Simulation summary

| Formula | Functional | Remark | Result |
|---|---|---|---|
| nickel disilicide (110)/lithium iodide (110) interface | r²SCAN+rVV10 | - | minimum atom–atom distance between film and substrate 2.81 angstrom; interface dipole Δ 0.461 eV |
| arsenic telluride (100)/molybdenum diselenide (0001) interface | r²SCAN+rVV10 | - | work of interfacial separation 0.209 J m-2; minimum atom–atom distance between film and substrate 3.47 angstrom; interface dipole Δ -0.131 eV |
| nickel monoaluminide (110)/rubidium chloride (110) interface | r²SCAN+rVV10 | - | minimum atom–atom distance between film and substrate 2.43 angstrom; interface dipole Δ 1.36 eV |
| tantalum(110) on a zinc silicon arsenide (101) substrate | r²SCAN+rVV10 with HSE06 band edges | this method failed a lab check: a barrier's change between two metals on one substrate | Schottky barrier to the conduction band 1.03 eV; Schottky barrier to the valence band 0.659 eV |